First-principles data

[DFT (LDA)] wurtzite-stannite MgCu2SiSe4, W_Si defect, 25% W: total spin moment m_s of the cell = 2 Bohr magnetons, largest local spin magnetic moment μ_spin = 1.409 Bohr magnetons
[DFT-r2SCAN] nickel selenite (Pnma, No. 62), neutral V_Se defect, 40-atom cell (remark: not the ground state): total spin moment m_s of the cell = 20 Bohr magnetons, largest local spin magnetic moment μ_spin = 1.815 Bohr magnetons
[r2SCAN+rVV10] arsenic triselenide (C2/m, No. 12), Ti_As defect (3-fold site), 1 in 12: total spin moment m_s of the cell = 1 Bohr magnetons, largest local spin magnetic moment μ_spin = 0.773 Bohr magnetons
[DFT-r2SCAN] KAgSiF6 (P312), Mg substituting for Ag, 1 in 6: total spin moment m_s of the cell = 1 Bohr magnetons
[r2SCAN+D3(BJ)-ATM] MgBeSe2 (Cm), As substituting for Se (next to 1 Be), 1 in 24: total spin moment m_s of the cell = 1 Bohr magnetons, largest local spin magnetic moment μ_spin = 0.298 Bohr magnetons
[DFT-r2SCAN] RbKS (Pnma, No. 62), Ca_Rb defect, 1 in 8: total spin moment m_s of the cell = 1 Bohr magnetons, largest local spin magnetic moment μ_spin = 0.127 Bohr magnetons
[DD-PBE0] K2SnSeTe (P-1, No. 2), P_Se defect, 1 in 6 (remark: doubtful): total spin moment m_s of the cell = 0.000 Bohr magnetons, largest local spin magnetic moment μ_spin = 0.000 Bohr magnetons
[DFT-r2SCAN] LaIrO4 (P2_1/c, No. 14), Rh_Ir defect, 1 in 4: total spin moment m_s of the cell = 3.986 Bohr magnetons
[DFT-PBEsol] Ba5Ta4O15 (P-3m1), Cs substituting for Ba (site 1 of 3), 1 in 5 (remark: doubtful): total spin moment m_s of the cell = 0.397 Bohr magnetons, largest local spin magnetic moment μ_spin = 0.042 Bohr magnetons
[SCAN+rVV10] YVO4 (I41/amd), Br substituting for O, 1 in 24: total spin moment m_s of the cell = 1.001 Bohr magnetons, largest local spin magnetic moment μ_spin = 0.889 Bohr magnetons
[HLE16] BaCrSn2F8 (P-1, No. 2), Cu_Sn defect, 1 in 6: total spin moment m_s of the cell = 11.09 Bohr magnetons, largest local spin magnetic moment μ_spin = 3.880 Bohr magnetons
[EV93] tetragonal lanthanum vanadate (I4_1/amd, No. 141), Sc_V defect, 1 in 6 (remark: doubtful: the moment doesn't fit the electron count, so bands are partly filled on this k-mesh): total spin moment m_s of the cell = 1.376 Bohr magnetons, largest local spin magnetic moment μ_spin = 0.239 Bohr magnetons